DFT results

| compound | case | theory | Q_Bader of Ru (ground state) [e] | net Bader charge of the core-ionized ruthenium atom, core-hole charge included [e] |
|---|---|---|---|---|
| Ru(0001)-p(2×2)-O (θ = 1/4, hcp sites) | surface Ru atom (bonded to H and 9 Ru; 1.2 Å below the adsorbate-free surface's top heavy atom) beside intact adsorbed HexSH, coverage 0.99 per nm² | r2SCAN on r2SCAN+rVV10 geometries | 0.01 | -0.26 |